Simulation summary

r2SCAN on HSE06 geometries gives rhodium at an interstitial site in 4H-silicon carbide (space group P6₃mc, No. 186) (4H polytype, charge +1, spin 1, about C3v symmetry, nucleus: C with 4 Si at 1.85 to 2.04 Å and 1 Rh at 2.19 Å, 2.19 Å from the atom with the most spin, mean of 3 alike) (remark: the ground state is unsure) a N↑ − N↓ in the atom's Voronoi cell of 0.046 electrons.
PBEsol on HSE06 geometries predicts that a defect pair of a tin-for-hafnium substitution and a tantalum-for-hafnium substitution in monoclinic hafnia (charge 0, spin 1/2, about C1 symmetry, nucleus: Hf with 7 O at 2.05 to 2.24 Å, 3.96 Å from the atom with the most spin) (remark: this charge is never the stable one) has a N↑ − N↓ in the atom's Voronoi cell of 0.007 electrons.